{"formula": "CaZnOS", "sg": "P63mc", "case": "(11-20) surface, 7.5 Å film", "xc": "PBEsol", "ionization energy [eV]": 5.25}
{"formula": "ordered Ga0.5Al0.5Se", "case": "two-dimensional structure", "xc": "rSCAN", "remark": "doubtful", "ionization energy [eV]": 5.75}
{"formula": "LuTlS2", "sg": "R-3m", "case": "(11-20) surface, 3.9 Å film", "xc": "HSE06", "ionization energy [eV]": 6.18}
{"formula": "Cd2MgS2Se", "sg": "No. 44", "case": "(100) face, 10.4 Å thick film", "xc": "HSE06", "ionization energy [eV]": 6.64}
{"formula": "ordered HfS0.25Se1.5Te0.25", "sg": "No. 8", "case": "two-dimensional structure, 2L", "xc": "HSE06+D3", "ionization energy [eV]": 5.65}
{"formula": "NiO6Y2Zn", "sg": "No. 148", "case": "(11-20) face, 8.1 Å thick film", "xc": "r²SCAN+rVV10", "ionization energy [eV]": 6.62}
{"formula": "ordered Sn0.5Ge0.5O2", "sg": "No. 12", "case": "(001) face, 22.3 Å thick film", "xc": "HSE06", "ionization energy [eV]": 9.49}
{"formula": "ordered In0.25Ga0.75P0.25As0.75", "sg": "No. 160", "case": "(11-20) face, 6.1 Å thick film", "xc": "r2SCAN", "ionization energy [eV]": 5.31}
{"formula": "ordered In0.6Ga0.2Al0.2Sb", "sg": "No. 44", "case": "(100) face, 9.0 Å thick film", "xc": "PBEsol", "ionization energy [eV]": 4.59}
{"formula": "BiGaIn2S6", "sg": "No. 11", "case": "(010) face, 3.8 Å thick film", "xc": "HSE06", "ionization energy [eV]": 7.08}
{"formula": "CdZn3S3Te", "sg": "Cm", "case": "(010) surface, 4.0 Å film", "xc": "HSE12s", "ionization energy [eV]": 6.70}
{"formula": "LaO6ScY2", "sg": "No. 8", "case": "(010) face, 3.7 Å thick film", "xc": "vdW-DF-C09", "ionization energy [eV]": 4.60}
{"formula": "InAl3Sb4", "sg": "R3m", "case": "(11-20) surface, 8.8 Å film", "xc": "LDA", "ionization energy [eV]": 4.89}
{"formula": "CaNiO3", "sg": "No. 167", "case": "(11-20) face, 5.3 Å thick film", "xc": "r²SCAN+rVV10", "ionization energy [eV]": 5.96}
{"formula": "Cl2H2MnO", "sg": "No. 62", "case": "(100) face, 4.4 Å thick film", "xc": "r2SCAN", "ionization energy [eV]": 5.77}
{"formula": "Ce2HLiO3", "sg": "No. 71", "case": "(100) face, 6.9 Å thick film", "xc": "HSE06", "ionization energy [eV]": 2.04}
{"formula": "Cl5CsPb2", "sg": "No. 71", "case": "(100) face, 10.8 Å thick film", "xc": "r2SCAN", "ionization energy [eV]": 6.37}
{"formula": "IrLi4O4", "sg": "No. 87", "case": "(110) face, 10.1 Å thick film", "xc": "HSE06", "remark": "not the ground state", "ionization energy [eV]": 4.98}
{"formula": "ZrI2", "case": "neutral I vacancy (site 2 of 2) in a sheet, 36-atom cell", "xc": "HSE06", "remark": "doubtful", "ionization energy [eV]": 4.11}
{"formula": "Br2Cl2MgRb2", "sg": "No. 139", "case": "(100) face, 10.0 Å thick film", "xc": "PBEsol", "ionization energy [eV]": 5.81}
{"formula": "Ag2Cr2S6Sb", "sg": "No. 12", "case": "(010) face, 16.1 Å thick film", "xc": "TM", "ionization energy [eV]": 4.95}
{"formula": "Cd3ZnS2Se2", "sg": "Amm2", "case": "(010) surface, 15.8 Å film", "xc": "LDA", "ionization energy [eV]": 5.08}
{"formula": "double perovskite BiLuO6Sr2", "case": "(010) face, 5.9 Å thick film", "xc": "PBEsol", "ionization energy [eV]": 4.91}
{"formula": "YTOS", "sg": "No. 139", "case": "(101) face, 7.4 Å thick film", "xc": "HISS", "ionization energy [eV]": 5.88}
{"formula": "Bi2MgSn", "sg": "No. 122", "case": "(110) face, 7.1 Å thick film", "xc": "PBEsol", "ionization energy [eV]": 4.41}
{"formula": "S2SeZn3", "sg": "No. 157", "case": "(10-10) face, 17.3 Å thick film", "xc": "PBEsol", "ionization energy [eV]": 5.86}
{"formula": "ordered AlP0.5As0.25Sb0.25", "sg": "No. 156", "case": "(11-20) face, 10.0 Å thick film", "xc": "r2SCAN", "ionization energy [eV]": 5.19}
{"formula": "IrPTe", "sg": "No. 29", "case": "(010) face, 18.2 Å thick film", "xc": "PBEsol", "ionization energy [eV]": 5.02}
{"formula": "AgAs2AuCa2", "case": "film with its surfaces parallel to the (11-20) planes, thickness ≈ 9 Å, Cu substituted for the outermost Ag", "xc": "r2SCAN", "ionization energy [eV]": 4.25}
{"formula": "alpha-lead dioxide", "sg": "No. 60", "case": "(010) face, 14.8 Å thick film", "xc": "HSE06", "ionization energy [eV]": 8.42}
{"formula": "TiTe", "sg": "Pnma", "case": "(100) surface, 10.1 Å film", "xc": "HISS+SOC", "ionization energy [eV]": 4.98}
{"formula": "Ag2MgS4Ti", "sg": "No. 82", "case": "(100) face, 14.1 Å thick film", "xc": "BEEF-vdW", "ionization energy [eV]": 6.22}